crystal	space group	method	remark	magnetic moment [Bohr magnetons per atom]
Nb5CuSn4	P4/mmm	r²SCAN+rVV10	-	0.00
Sn2InCuPt2Ti3	Imm2	r²SCAN	-	0.00
GaLaTe2	P2_1/m	r²SCAN+rVV10	-	0.00
PbF3	P2/c	HSE06+D3	-	0.00
ScRbTe2	I4/mcm	r²SCAN+rVV10	-	0.00
AlLuTl3Cl15	C222_1	r²SCAN	-	0.00
Zn2Hg2Ta8C7	P-3m1	r²SCAN	-	0.00
Y3Si2	P63mc	r²SCAN	-	0.02
Cd7Sb2Te4	P4_2/nmc	r²SCAN+rVV10	-	0.00
Pt4K	R-3m	r²SCAN	-	0.00
Ni21Mo2B6	Fm-3m	r²SCAN	the magnetic order is undecided	0.02
Mn3Pb2O8	C2/m	r²SCAN+U+rVV10	-	0.69
Ce3O	P4/nmm	r²SCAN	-	0.00
GaBe8Zn3Te12	P1	r²SCANh	-	0.00
NbAs	I4_1md	r²SCAN+rVV10	-	0.00
Ir4Cu4BiBa7O24	P1	r²SCAN+U	the magnetic order is undecided	0.02